The complex formed by Mg replacing Si and P replacing C in 4H-CSi (on the quasi-cubic site of C and the quasi-cubic site of Si, net spin 2 μB at charge +1 and 1 μB at charge 0) was studied in r²SCAN + one-dimensional multiphonon theory with HSE06 coupling (remark: the spin is unsure; such values missed their lab check badly, and real capture can be far faster), where its hole trapping cross-section at 300 K, direct multiphonon mechanism, trap charge 0 before capture equals 1.7e-14 cm².

Ta replacing Al in alpha-Al2O3 (R-3c) (total magnetic moment 2 μB for q = 0 and 3 μB for q = -1) was studied in HISS + one-dimensional multiphonon theory with HSE06 coupling (remark: such values missed their lab check badly, and real capture can be far faster), where its direct multiphonon electron capture cross-section at 300 K, charge state 0 equals 1.9e-16 cm².

Within HSE06 + one-dimensional multiphonon theory, N replacing O in o-HfO2 (Pca2_1) (oxygen site having 3 hafnium neighbours, mean distance 2.10 Å, excess of spin-up over spin-down worth 1 μB at charge +2 and 0 μB at charge +1, charge +1 relaxed to a metastable form) (remark: such values missed their lab check badly, and real capture can be far faster) is found to have a hole trapping cross-section at 300 K, direct multiphonon mechanism, trap charge +1 before capture of 5.9e-19 cm², a hole trapping cross-section at 150 K, direct multiphonon mechanism, trap charge +1 before capture of 5.4e-20 cm², a hole trapping cross-section at 450 K, direct multiphonon mechanism, trap charge +1 before capture of 2.5e-18 cm², a hole capture coefficient Cp at 300 K by direct multiphonon capture, initial charge state +1 of 3.7e-12 cm³/s and an Ea(σp) near 300 K, q = +1 before capture of 0.09 eV.

The complex formed by a substitutional Ga atom and a substitutional In atom in Ge (total magnetic moment 1 μB for q = -1 and 0 μB for q = -2) was studied in HISS + one-dimensional multiphonon theory with HSE06 coupling (remark: the pair isn't bound at some charges; such values missed their lab check badly, and real capture can be far faster), where its direct multiphonon electron capture cross-section at 300 K, charge state -1 equals 3.2e-18 cm².

Within HISS + one-dimensional multiphonon theory with HSE06 coupling, interstitial O in monoclinic ZrO2 (P21/c) (net spin 0 μB at charge 0 and 1 μB at charge -1) (remark: a lower electronic state was found; one charge is never the lowest (negative U); one vibration describes it poorly; from an extrapolated curve; such values missed their lab check badly, and real capture can be far faster) is found to have a direct multiphonon electron capture cross-section at 300 K, charge state 0 of 1.1e-17 cm².

Within HSE06 + one-dimensional multiphonon theory, the complex formed by P replacing Si and a Si vacancy in zincblende GeSi (chemically ordered alloy, total spin moment of 0 μ_B in the +1 charge state and 1 μ_B in the 0 charge state) (remark: the same atoms are lower as another defect; the spin is unsure; from an extrapolated curve; such values missed their lab check badly, and real capture can be far faster) is found to have a hole trapping cross-section at 300 K, direct multiphonon mechanism, trap charge 0 before capture of 3.7e-14 cm², a hole trapping cross-section at 150 K, direct multiphonon mechanism, trap charge 0 before capture of 4.7e-14 cm², a hole trapping cross-section at 450 K, direct multiphonon mechanism, trap charge 0 before capture of 2.9e-14 cm², a hole capture coefficient Cp at 300 K by direct multiphonon capture, initial charge state 0 of 6.3e-07 cm³/s and an Ea(σp) near 300 K, q = 0 before capture of -0.01 eV.

Au replacing Ge in rutile GeO2 (P4_2/mnm) (total magnetic moment 1 μB for q = 0 and 2 μB for q = -1) was studied in r²SCAN + one-dimensional multiphonon theory with HSE06 coupling (remark: other routes probably dominate; such values missed their lab check badly, and real capture can be far faster), where its direct multiphonon electron capture cross-section at 300 K, charge state 0 equals 1.9e-20 cm².

C replacing O in A-La2O3 (total magnetic moment 1 μB for q = +3 and 2 μB for q = +2, metastable configuration at q = +3) was studied in HSE06 + one-dimensional multiphonon theory (remark: one charge is never the lowest (negative U); the host also self-traps holes; such values missed their lab check badly, and real capture can be far faster), where its hole trapping cross-section at 300 K, direct multiphonon mechanism, trap charge +2 before capture equals 1.9e-20 cm², its hole trapping cross-section at 150 K, direct multiphonon mechanism, trap charge +2 before capture equals 5.2e-22 cm², its hole trapping cross-section at 450 K, direct multiphonon mechanism, trap charge +2 before capture equals 1.3e-19 cm², its hole capture coefficient Cp at 300 K by direct multiphonon capture, initial charge state +2 equals 1.5e-13 cm³/s and its Ea(σp) near 300 K, q = +2 before capture equals 0.13 eV.

As on N's site next to F on N's site in wurtzite GaN (P63mc) (net spin 1 μB at charge +1 and 0 μB at charge 0) was studied in r²SCAN + one-dimensional multiphonon theory with HSE06 coupling (remark: one charge is never the lowest (negative U); from an extrapolated curve; such values missed their lab check badly, and real capture can be far faster), where its hole trapping cross-section at 300 K, direct multiphonon mechanism, trap charge 0 before capture equals 3.4e-16 cm².

Within r²SCAN + one-dimensional multiphonon theory with HSE06 coupling, the complex formed by Hf replacing Ga and a Ga vacancy in β-Ga2O3 (Ga sites with 4 O ligands, mean bond length 1.84 Å, and 4 O ligands, mean bond length 1.84 Å, net spin moment 1 μB when the charge is -1 and 0 μB when it is -2, metastable geometry at charge -1) (remark: it has rearranged away from the named sites; one charge is never the lowest (negative U); the host also self-traps holes; from an extrapolated curve; near or past the s-wave limit, so it only shows fast capture; such values missed their lab check badly, and real capture can be far faster) is found to have a hole trapping cross-section at 300 K, direct multiphonon mechanism, trap charge -2 before capture of 1.6e-13 cm².

Within r²SCAN + one-dimensional multiphonon theory with HSE06 coupling, Au on Si's site next to B on Si's site in diamond cubic Si (Fd-3m) (net spin 2 μB at charge 0 and 3 μB at charge -1) (remark: the spin is unsure; the pair isn't bound at some charges; other routes probably dominate; such values missed their lab check badly, and real capture can be far faster) is found to have a direct multiphonon electron capture cross-section at 300 K, charge state 0 of 8.3e-21 cm².

Hg replacing Sn in rutile O2Sn (P4_2/mnm) (total magnetic moment 1 μB for q = -1 and 0 μB for q = -2) was studied in HISS + one-dimensional multiphonon theory with HSE06 coupling (remark: such values missed their lab check badly, and real capture can be far faster), where its direct multiphonon electron capture cross-section at 300 K, charge state -1 equals 1.9e-18 cm².

Within DD-r²SCAN + one-dimensional multiphonon theory with HSE06 coupling, N on O's site in HfZrO4 (Pc) (on the O site with 1 Hf + 2 Zr neighbours at a mean 2.11 Å, net spin 0 μB at charge +3 and 1 μB at charge +2, in a metastable form at charge +2) (remark: it has rearranged away from the named sites; a lower electronic state was found; the carrier changes its orbital on the way; one vibration describes it poorly; the host also self-traps holes; such values missed their lab check badly, and real capture can be far faster) is found to have a hole trapping cross-section at 300 K, direct multiphonon mechanism, trap charge +2 before capture of 3.1e-19 cm².

N on the B site in BN (F-43m) (total magnetic moment 0 μB for q = 0 and 1 μB for q = -1) was studied in DD-r²SCAN + one-dimensional multiphonon theory with HSE06 coupling (remark: a lower electronic state was found; from an extrapolated curve; such values missed their lab check badly, and real capture can be far faster), where its direct multiphonon electron capture cross-section at 300 K, charge state 0 equals 2e-16 cm².

Within r²SCAN + one-dimensional multiphonon theory with HSE06 coupling, Li replacing Ga in GaP (total magnetic moment 1 μB for q = -1 and 0 μB for q = -2) (remark: depends on the cell's size; from an extrapolated curve; other routes probably dominate; such values missed their lab check badly, and real capture can be far faster) is found to have a hole trapping cross-section at 300 K, direct multiphonon mechanism, trap charge -2 before capture of 6.7e-16 cm².

The complex formed by Ge replacing Al and a N vacancy in AlN (total magnetic moment 1 μB for q = -1 and 0 μB for q = -2, metastable configuration at q = -2) was studied in HSE06 + one-dimensional multiphonon theory (remark: one charge is never the lowest (negative U); other routes probably dominate; depends on where the coupling is taken; such values missed their lab check badly, and real capture can be far faster), where its direct multiphonon electron capture cross-section at 300 K, charge state -1 equals 6.5e-20 cm², its direct multiphonon electron capture cross-section at 150 K, charge state -1 equals 8e-21 cm², its direct multiphonon electron capture cross-section at 450 K, charge state -1 equals 1.8e-19 cm², its electron capture coefficient Cn at 300 K by direct multiphonon capture, initial charge state -1 equals 1.4e-12 cm³/s and its local Arrhenius activation energy of the electron-capture cross-section σn at about 300 K, trap charge -1 before capture equals 0.07 eV.

Al replacing Ti in anatase O2Ti (total magnetic moment 2 μB for q = +1 and 1 μB for q = 0) was studied in HSE06 + one-dimensional multiphonon theory (remark: the same atoms are lower as another defect; the host also self-traps holes; from an extrapolated curve; such values missed their lab check badly, and real capture can be far faster), where its hole trapping cross-section at 300 K, direct multiphonon mechanism, trap charge 0 before capture equals 4.3e-15 cm², its hole trapping cross-section at 150 K, direct multiphonon mechanism, trap charge 0 before capture equals 4.8e-15 cm², its hole trapping cross-section at 450 K, direct multiphonon mechanism, trap charge 0 before capture equals 4.1e-15 cm², its hole capture coefficient Cp at 300 K by direct multiphonon capture, initial charge state 0 equals 4.1e-08 cm³/s and its Ea(σp) near 300 K, q = 0 before capture equals 0.00 eV.

Within HISS + one-dimensional multiphonon theory with HSE06 coupling, Ag replacing Ti in tetragonal O3SrTi (I4/mcm) (total magnetic moment 1 μB for q = 0 and 2 μB for q = -1) (remark: one charge is never the lowest (negative U); the carrier changes its orbital on the way; depends on the cell's size; may include a distortion of the host itself; from an extrapolated curve; other routes probably dominate; such values missed their lab check badly, and real capture can be far faster) is found to have a hole trapping cross-section at 300 K, direct multiphonon mechanism, trap charge -1 before capture of 1.4e-15 cm².

Bi replacing Al in rhombohedral AlLaO3 (R-3c) (total magnetic moment 0 μB for q = +2 and 1 μB for q = +1) was studied in HSE06 + one-dimensional multiphonon theory (remark: one charge is never the lowest (negative U); other routes probably dominate; such values missed their lab check badly, and real capture can be far faster), where its direct multiphonon electron capture cross-section at 300 K, charge state +2 equals 1.6e-19 cm², its direct multiphonon electron capture cross-section at 150 K, charge state +2 equals 2.2e-19 cm², its direct multiphonon electron capture cross-section at 450 K, charge state +2 equals 1.8e-19 cm², its electron capture coefficient Cn at 300 K by direct multiphonon capture, initial charge state +2 equals 2.4e-12 cm³/s and its local Arrhenius activation energy of the electron-capture cross-section σn at about 300 K, trap charge +2 before capture equals 0.00 eV.

Rh on Mg's site in MgO (Fm-3m) (net spin 1 μB at charge +2 and 0 μB at charge +1) was studied in HISS + one-dimensional multiphonon theory with HSE06 coupling (remark: the carrier changes its orbital on the way; from an extrapolated curve; other routes probably dominate; such values missed their lab check badly, and real capture can be far faster), where its hole trapping cross-section at 300 K, direct multiphonon mechanism, trap charge +1 before capture equals 4.9e-22 cm².

Te replacing O in bixbyite In2O3 (Ia-3) (total magnetic moment 1 μB for q = +3 and 0 μB for q = +2, metastable configuration at q = +3) was studied in DD-r²SCAN + one-dimensional multiphonon theory with HSE06 coupling (remark: it has rearranged away from the named sites; one charge is never the lowest (negative U); one vibration describes it poorly; other routes probably dominate; such values missed their lab check badly, and real capture can be far faster), where its direct multiphonon electron capture cross-section at 300 K, charge state +3 equals 3.5e-20 cm².

Ge on Zn's site in ZnTe (F-43m) (net spin 0 μB at charge +2 and 1 μB at charge +1) was studied in r²SCAN + one-dimensional multiphonon theory with HSE06 coupling (remark: other routes probably dominate; depends on where the coupling is taken; such values missed their lab check badly, and real capture can be far faster), where its hole trapping cross-section at 300 K, direct multiphonon mechanism, trap charge +1 before capture equals 1.8e-19 cm².

Al on the As site in AlAs (total magnetic moment 2 μB for q = +2 and 3 μB for q = +1) was studied in r²SCAN + one-dimensional multiphonon theory with HSE06 coupling (remark: one charge is never the lowest (negative U); one charge would lose its carrier to a band; such values missed their lab check badly, and real capture can be far faster), where its hole trapping cross-section at 300 K, direct multiphonon mechanism, trap charge +1 before capture equals 2.5e-19 cm².

Within HSE06 + one-dimensional multiphonon theory, Ta replacing Cd in CdTe (total magnetic moment 1 μB for q = +2 and 2 μB for q = +1) (remark: other routes probably dominate; such values missed their lab check badly, and real capture can be far faster) is found to have a direct multiphonon electron capture cross-section at 300 K, charge state +2 of 9.3e-23 cm², a direct multiphonon electron capture cross-section at 450 K, charge state +2 of 1.5e-20 cm², an electron capture coefficient Cn at 300 K by direct multiphonon capture, initial charge state +2 of 3.5e-15 cm³/s, a local Arrhenius activation energy of the electron-capture cross-section σn at about 300 K, trap charge +2 before capture of 0.36 eV, a hole trapping cross-section at 300 K, direct multiphonon mechanism, trap charge +1 before capture of 1.4e-22 cm² and a hole trapping cross-section at 150 K, direct multiphonon mechanism, trap charge +1 before capture of 1.3e-23 cm².

Interstitial F in CaF2 (Fm-3m) (net spin 0 μB at charge +1 and 1 μB at charge 0) was studied in HISS + one-dimensional multiphonon theory with HSE06 coupling (remark: the spin is unsure; may be a broken-symmetry spin state; one vibration describes it poorly; the carrier changes its orbital on the way; such values missed their lab check badly, and real capture can be far faster), where its hole trapping cross-section at 300 K, direct multiphonon mechanism, trap charge 0 before capture equals 3.5e-21 cm².

The complex formed by Ag replacing Zn and a Zn vacancy in OZn (total magnetic moment 1 μB for q = -2 and 0 μB for q = -3) was studied in HSE06 + one-dimensional multiphonon theory (remark: the pair isn't bound at some charges; from an extrapolated curve; other routes probably dominate; depends on where the coupling is taken; such values missed their lab check badly, and real capture can be far faster), where its hole trapping cross-section at 300 K, direct multiphonon mechanism, trap charge -3 before capture equals 1.7e-20 cm², its hole trapping cross-section at 150 K, direct multiphonon mechanism, trap charge -3 before capture equals 3.8e-21 cm², its hole trapping cross-section at 450 K, direct multiphonon mechanism, trap charge -3 before capture equals 1.1e-19 cm², its hole capture coefficient Cp at 300 K by direct multiphonon capture, initial charge state -3 equals 1.5e-13 cm³/s and its Ea(σp) near 300 K, q = -3 before capture equals 0.10 eV.